DFT results

r2SCAN with a full core hole gives an O atom (neighbours In at 2.05 Å (which has 5 O), In at 2.21 Å (6 O), In at 2.21 Å (5 O)) in indium zinc oxide (amorphous, 5 In per 1 Zn) (defect-free, melt-quenched sample 7, broadened by 1 eV, energy scale aligned to the experimental peak of ZnO) (remark: such values missed their lab check; a learned potential made the glass) an O K-edge absorption onset at a cross section of 0.25 Mb of 530.96 eV, an O K-edge XAS centroid (528–548 eV) of 538.03 eV, an O K-edge XANES peak energy (peak 1 of 4) of 532.9 eV, an energy position of oxygen K-edge XANES peak 2 of 4 of 536.3 eV, an O K-edge photoabsorption peak location (no. 3 of 4) of 538.5 eV and an O K-edge XAS peak position (4th of 4 peaks) of 539.9 eV.

r2SCAN with half a core hole predicts that an O atom (of a hydroxyl; neighbours In at 2.25 Å (which has 5 O), In at 2.29 Å (6 O), In at 2.32 Å (6 O); H at 0.971 Å; 0.97 Å from the defect) at interstitial H (charge +1; as a hydroxyl; nearest metals Zn at 2.4 Å, In at 2.6 Å, Zn at 2.8 Å, In at 2.9 Å and In at 2.9 Å) in indium zinc oxide (amorphous, 2 In per 1 Zn) (broadening = 1 eV, energy calibrated to expt. ZnO peak) (remark: such values missed their lab check; a learned potential made the glass) has an O K-edge absorption onset at a cross section of 0.25 Mb of 533.38 eV, an O K-edge XAS centroid (528–548 eV) of 539.69 eV, an O K-edge XANES peak energy (peak 1 of 3) of 535.3 eV, an energy position of oxygen K-edge XANES peak 2 of 3 of 539.0 eV and an O K-edge photoabsorption peak location (no. 3 of 3) of 543.8 eV.

LAK with a full core hole on r2SCAN geometries gives a random O atom in amorphous oxide with a metal composition of In:Ga:Zn = 4:2:3 (defectless) (remark: such values missed their lab check; a learned potential made the glass) an average O K-edge XAS onset for the 4 atoms with 2 In and 1 Zn nearest neighbors (σ_abs = 0.25 Mb, 1 eV broadening, calibrated against the measured peak of ZnO) of 531.33 eV, an average O K-edge XAS onset for the 3 atoms with 2 In and 2 Zn nearest neighbors (σ_abs = 0.25 Mb, 1 eV broadening, calibrated against the measured peak of ZnO) of 531.59 eV, an average O K-edge XAS onset for the 5 atoms with 3 In and 1 Zn nearest neighbors (σ_abs = 0.25 Mb, 1 eV broadening, calibrated against the measured peak of ZnO) of 531.54 eV, an average O K-edge XAS onset for the 7 atoms with 1 In and 2 Ga nearest neighbors (σ_abs = 0.25 Mb, 1 eV broadening, calibrated against the measured peak of ZnO) of 532.36 eV, a ⟨E_onset⟩ of the O K edge (mean of 9 sites coordinated to 1 In + 1 Ga + 1 Zn, σ_abs = 0.25 Mb, broadening 1 eV, aligned to exp. ZnO peak) of 531.73 eV and an O K-edge XAS centroid (528–548 eV, 1 eV broadening, calibrated to the measured ZnO peak, averaged over 48 sites) of 538.50 eV.

LAK with a full core hole on r2SCAN geometries gives an O atom (neighbours Zn at 1.94 Å (which has 4 O), Zn at 1.95 Å (4 O), Zn at 1.96 Å (4 O), In at 2.12 Å (6 O)) in indium zinc oxide (amorphous, 1 In per 2 Zn) (defect-free, melt-quenched sample 1, broadened by 1 eV, energy scale aligned to the experimental peak of ZnO) (remark: such values missed their lab check; a learned potential made the glass) an O K-edge absorption onset at a cross section of 0.25 Mb of 532.12 eV, an O K-edge XAS centroid (528–548 eV) of 539.00 eV, an O K-edge XANES peak energy (peak 1 of 3) of 534.0 eV, an energy position of oxygen K-edge XANES peak 2 of 3 of 539.4 eV and an O K-edge photoabsorption peak location (no. 3 of 3) of 545.7 eV.